Computed values

r²SCAN+rVV10 gives ZnO (11-20) covered by V2AlC (0001) a smallest cross-interface atomic separation of 1.98 Å and an interface dipole barrier of 0.24 eV.
r²SCAN+rVV10 gives CuPN2 (100) covered by WB2 (0001) a smallest cross-interface atomic separation of 2.06 Å and an interface dipole barrier of 0.11 eV.
r²SCAN+rVV10 gives Ag2GeO3 (011) covered by TaB (001) a smallest cross-interface atomic separation of 1.97 Å and an interface dipole barrier of -1.11 eV.
r²SCAN+rVV10 predicts that K2S (111) covered by Fe4N (111) has a smallest cross-interface atomic separation of 2.44 Å and an interface dipole barrier of 4.52 eV.
r²SCAN+rVV10 predicts that Tl2BeF4 (001) covered by cubic TaN (100) has a smallest cross-interface atomic separation of 2.13 Å and an interface dipole barrier of 0.09 eV.
r²SCAN+rVV10 predicts that BaSi2O5 (100) covered by TaRu (101) has a smallest cross-interface atomic separation of 2.16 Å and an interface dipole barrier of 4.40 eV.
r²SCAN+rVV10 predicts that hexagonal CdSe (10-10) covered by CaAg (001) has a smallest cross-interface atomic separation of 2.70 Å and an interface dipole barrier of -1.28 eV.
r²SCAN+rVV10 predicts that GeSe (100) covered by Ag (111) has a smallest cross-interface atomic separation of 2.65 Å and an interface dipole barrier of 0.22 eV.